First-principles data

Crystal	Space group	Case	Theory	Remark	Result	lab value
Fe2Pd3Ni7	No. 65	-	EAM (force field)	-	bulk modulus 149 GPa	-
chalcopyrite zinc germanium arsenide	-	nickel atom occupying a zinc lattice site (Ni_{Zn}), 1 in every 8 substituted	r²SCAN	-	lattice constant a 5.640 Å; lattice constant c 11.20 Å; mean distance from the doped site to its 4 nearest neighbours 2.293 Å; change in volume per atom -1.166 %	-
SbSe2	C2/m	-	rVV10	-	calculated band gap 0.5 eV	-
Ca2Ru2O7	No. 141	arsenic atom occupying a ruthenium lattice site (As_{Ru}), 1 in every 8 substituted	GGA-PBEsol	-	density of states within about 0.4 eV of the Fermi level 0.633 states/eV per atom	-
Mg2Au4Sn	No. 12	-	vdW-DF2	-	density of states within about 0.4 eV of the Fermi level 0.295 states/eV per atom	-
Ta3Mo3C4	No. 99	-	r²SCAN	-	calculated band gap 0.0 eV	-
rock-salt gallium(III) nitride(110) surface	-	4.5 Å thick film	GGA-PBEsol	doubtful	work function 4.8 eV	GaN (P63mc): work function 4.1 eV
La2Zr3Zn2(11-20) surface	No. 160	7.6 Å thick film	vdW-DF-cx	-	work function 2.6 eV	-
Ti4SnTe8	No. 166	neutral nitrogen at an interstitial site (N_{i}), 26-atom cell, μi = μi(pure element)	r²SCAN	-	formation energy -0.6 eV	-
delafossite copper indium oxide	No. 166	aluminum atom occupying an indium lattice site (Al_{In}), 1 in every 7 substituted	r2SCAN0	-	calculated widest gap near the Fermi level 2.812 eV; calculated gap between filled and empty levels 2.812 eV	-
K2AgAuS2	No. 12	-	r²SCAN	-	volume 27 Å³ per atom	-
Ga8As5Sb3	P-4	Sn substituting for As (site 2 of 4), 1 in 10	r2SCAN-L	-	calculated widest gap near the Fermi level 0.309 eV; calculated gap between filled and empty levels 0.000 eV	-
Os2B3	No. 194	silver atom occupying an osmium lattice site (Ag_{Os}), 1 in every 16 substituted	BEEF-vdW	doubtful	substitution energy 4.0 eV	-
Hf8Ni6CuAu	No. 8	-	PET-OMat-S (machine-learned potential)	-	formation energy -0.5 eV per atom	-
L12 YTl3(111) surface	-	5.4 Å thick film	r²SCAN	-	work function 3.5 eV	-
Li7TaO6	No. 146	platinum atom occupying a lithium lattice site (Pt_{Li}) (site 1 of 3), 1 in every 28 substituted	mBEEF	doubtful: it includes the strain energy of another functional's geometry	substitution energy 7.1 eV	-
Rh5Ge2Si	Pbam	Ga substituting for Si, 1 in 4	HSE	-	density of states within about 0.4 eV of the Fermi level 0.387 states/eV per atom	-
MgCdHg2Te4	R3m	-	PET-OMat-S+D3(BJ) (machine-learned potential)	-	bulk modulus 39 GPa	-
W8Ru	No. 139	-	r²SCAN	-	density of states within about 0.2 eV of the Fermi level 0.714 states/eV per atom	-
Ta2MoPd(110) surface	No. 123	6.9 Å thick film	HSE	doubtful	density of states within about 0.2 eV of the Fermi level 0.505 states/eV per atom	-
Y2AuZn7	No. 115	neutral vacancy on the yttrium sublattice (V_{Y}), 30-atom cell, μi = μi(pure element)	r²SCAN	-	formation energy 3.6 eV	-
YInSe3	P21/m	(010) surface, 6.2 Å film	HSE	-	calculated smallest direct gap 2.397 eV	-
La2OSe2(110) surface	No. 36	8.0 Å thick film	PBEsol+D3(BJ)	doubtful: it includes the strain energy of another functional's geometry	surface energy 1.4 J/m²	-
CaPtSi(001) surface	No. 198	12.6 Å thick film	r²SCAN	-	work function 3.8 eV	-
ScPd5Si	No. 123	indium atom occupying a silicon lattice site (In_{Si}), 1 in every 4 substituted	r²SCAN	-	lattice constant a 3.995 Å; lattice constant c 6.976 Å; mean distance from the doped site to its 8 nearest neighbours 2.589 Å; change in volume per atom 2.904 %	-
TiNb2Ga2	-	(100) film, about 14 Å thick (on the ordered crystal's own axes), with In for the outermost Ga	GGA-PBEsol	-	mean distance to the nearest neighbour 2.608 Å; height between the outermost atoms 12.98 Å; distance from a replaced site to the nearest atom of the rest of the film 2.751 Å	-
SrMg2P2(11-20) surface	No. 164	8.6 Å thick film	HSE	-	surface energy 0.9 J/m²	-
Mg3PdAl3SnGe	No. 174	-	vdW-DF3-opt2	-	volume 19 Å³ per atom	-
SrIr2Si2(100) surface	No. 139	12.3 Å thick film	HSE	-	density of states within about 0.2 eV of the Fermi level 0.352 states/eV per atom	-
SnMoSe3Te	No. 6	2D form, 1-layer	r2SCAN+rVV10	-	formation energy -0.1 eV per atom	-
W3B	No. 63	neutral vacancy on the tungsten sublattice (V_{W}) (11-fold site), 24-site supercell, μ_B at the B-rich limit	BEEF-vdW	doubtful: it includes the strain energy of another functional's geometry	formation energy 2.8 eV	-
TiNiSi-type YPdAl(001) surface	-	7.7 Å thick film	HSE03	doubtful: it includes the strain energy of another functional's geometry	surface energy 1.5 J/m²	-